First-principles data

YSc6Se7S [Pmm2], distant dopant pair | LDA (remark: doubtful: it includes the strain energy of another functional's geometry) | interaction energy of the pair (negative for attraction) 0.261 eV
YbNi4P2 [P42/mnm], (001) surface plane, 8.8 Å slab | PBEsol | surface energy 2.07 J/m²
TaWNb2Si4P4 [I4mm] | r2SCAN+SOC (remark: doubtful: it includes the strain energy of another functional's geometry) | energy of formation -0.57 eV per atom
CsCl-type LaAg, (110) surface plane, 13.3 Å slab | MS0 | density of states within about 0.2 eV of the Fermi level 0.889 states/eV per atom